Computed values

Q: What does r2SCAN+rVV10 give for KNd(CO$_3$)$_2$ (No. 31) (remark: 4f levels left out)?
A: The theoretical bandgap energy is 5.01 eV.